Formula	Symmetry	Case	Functional	Remark	Result	measured
ZrPd2Al5	I4/mmm	-	EAM (force field)	doubtful: it relaxed to a cell whose proportions differ from the given one's by over 8%	elastic constant C44 29.00 GPa; Poisson's ratio (Voigt–Reuss–Hill average) 0.382; vL (polycrystal) 4.814 km s⁻¹; polycrystalline transverse sound velocity 2.105 km s⁻¹; Debye characteristic temperature from elastic data 276.6 K	-
Ti5Co3	P63/mcm, #193	-	DFT (r2SCAN)	-	unit-cell edge length a 7.221 angstrom; c-axis length 4.967 angstrom	-
MgLa2GeO6	R-3	Ta substituting for La, 1 in 6	DFT (r2SCAN)	-	mean distance between the dopant and its 3 nearest neighbours 1.842 angstrom; relative change in volume per atom 5.670 %	-
In2AlGa5As6Sb2	P3m1, #156	far configuration	DFT (r2SCAN)	-	defect pairing energy (negative when pairing is favourable) -0.237 eV	-
ordered AgTe0.5S0.5	Pc, #7	neutral vacant S site, 32-atom supercell	revPBE0	-	calculated max. energy gap near EF 1.797 eV; calculated gap between the highest occupied and lowest unoccupied levels 1.797 eV	-
Sc2In2GaN5	Immm, #71	(010) surface plane, 6.8 Å thick film	BEEF-vdW	doubtful: it includes the strain energy of another functional's geometry	surface energy γ 0.84 J/m2	-
Cd7Se3Te4	R3m, #160	As at the Te position (site 1 of 4), on 1 of 12 sublattice sites	DFT (PBEsol)	-	energy of substitution 1.33 eV	-
Mg2Pt3Al	Cmmm, #65	Li at the Mg position (site 3 of 3), on 1 of 12 sublattice sites	DFT (r2SCAN)	-	unit-cell edge length a 4.122 angstrom; b lattice parameter 12.37 angstrom; c-axis length 7.036 angstrom; mean distance between the dopant and its 12 nearest neighbours 2.809 angstrom; relative change in volume per atom -0.695 %	-
Ga5Al3AsSb7	Pmm2, #25	Si at the Al position (site 2 of 3), on 1 of 6 sublattice sites	LAK	-	calculated max. energy gap near EF 0.729 eV; calculated gap between the highest occupied and lowest unoccupied levels 0.000 eV	-
WPtNi	I4mm, #107	(110) surface plane, 9.6 Å thick film	vdW-DF3-opt2	doubtful: it includes the strain energy of another functional's geometry	surface energy γ 2.93 J/m2	-
CsCl-type RuAl	-	Rh at the Ru position, on 1 of 16 sublattice sites	DFT (PBEsol)	-	density of states within about 0.4 eV of the Fermi energy 0.727 states/eV per atom	-
ScZr7	Immm	-	DFT (r2SCAN)	-	unit-cell edge length a 3.170 angstrom; b lattice parameter 9.913 angstrom; c-axis length 11.97 angstrom; ρ 6.035 g/cc; ⟨dNN⟩ 3.006 angstrom; minimum interatomic distance 2.975 angstrom	-
Sr2Pt4Ga3Sb	P-4m2, #115	neutral vacant Pt site (site 1 of 3), 30-atom supercell	DFT (r2SCAN)	-	average nearest-neighbor outward relaxation at the defect site -0.066 angstrom; largest displacement of a host atom 0.099 angstrom	-
kawazulite (Bi2Te2Se)	-	-	hybrid DFT (HSE06)	-	calculated max. energy gap near EF 0.777 eV; calculated gap between the highest occupied and lowest unoccupied levels 0.777 eV	band gap = 0.3 eV
NiCu2Al	P4/mmm, #123	-	DFT (PBEsol)	-	density of states within about 0.4 eV of the Fermi energy 0.414 states/eV per atom; VRH shear modulus G 66.35 GPa; Hill Young's modulus EH 176.2 GPa; elastic constant C11 212.8 GPa; elastic constant C12 162.3 GPa; elastic constant C13 139.4 GPa	-
ZrTa2NbN4	P4mm, #99	Sn at the Zr position, on 1 of 4 sublattice sites	DFT (r2SCAN)	-	unit-cell edge length a 3.089 angstrom; c-axis length 9.313 angstrom; mean distance between the dopant and its 6 nearest neighbours 2.323 angstrom; relative change in volume per atom 1.112 %	-